First-principles data

Within r2SCAN meta-GGA, BaLa2MnS5 (I4/mcm, No. 140) is found to have a specific heat at constant volume at 298 K of 0.333 J g⁻¹ K⁻¹.
BaCaS2 (R-3m, No. 166) was studied in r2SCAN+rVV10, where its specific heat at constant volume at 298 K equals 0.390 J g⁻¹ K⁻¹.
Within r2SCAN+U, MnVP2O7 (C2, No. 5) is found to have a specific heat at constant volume at 298 K of 0.646 J g⁻¹ K⁻¹.
Within r2SCAN+U, MgMnInO4 (P4122, No. 91) is found to have a specific heat at constant volume at 298 K of 0.521 J g⁻¹ K⁻¹.
MgZn3Se4 (P-43m, No. 215) was studied in r2SCAN meta-GGA, where its specific heat at constant volume at 298 K equals 0.350 J g⁻¹ K⁻¹.
BaBAsO5 (P3121, No. 152) was studied in r2SCAN meta-GGA, where its specific heat at constant volume at 298 K equals 0.440 J g⁻¹ K⁻¹.
Within r2SCAN+U, NiGaF6 (R-3) is found to have a specific heat at constant volume at 298 K of 0.672 J g⁻¹ K⁻¹.
Within r2SCAN meta-GGA, GaRhS3 (Pnma, No. 62) is found to have a specific heat at constant volume at 298 K of 0.406 J g⁻¹ K⁻¹.
copper(II) selenate (CuSeO4) (P-1, No. 2) was studied in r2SCAN meta-GGA, where its specific heat at constant volume at 298 K equals 0.527 J g⁻¹ K⁻¹.
Within r2SCAN meta-GGA, Sb2O(SO4)2 (P41212, No. 92) is found to have a specific heat at constant volume at 298 K of 0.484 J g⁻¹ K⁻¹.
Within r2SCAN meta-GGA, Sr3Ga3Ge2TaO14 (P321, No. 150) is found to have a specific heat at constant volume at 298 K of 0.425 J g⁻¹ K⁻¹.
Within r2SCAN+U+rVV10, Cs3Fe2Br9 (P63/mmc, No. 194) is found to have a specific heat at constant volume at 298 K of 0.277 J g⁻¹ K⁻¹.
B1 potassium hydride was studied in r2SCAN meta-GGA, where its specific heat at constant volume at 298 K equals 0.931 J g⁻¹ K⁻¹.
NaDyS2 (R-3m, No. 166) was studied in r2SCAN meta-GGA, where its specific heat at constant volume at 298 K equals 0.373 J g⁻¹ K⁻¹.
Within r2SCAN meta-GGA, BaZn2(AsO4)2 (R-3) is found to have a specific heat at constant volume at 298 K of 0.451 J g⁻¹ K⁻¹.
Within r2SCAN meta-GGA, NaSrP3O9 (P-1) is found to have a specific heat at constant volume at 298 K of 0.656 J g⁻¹ K⁻¹.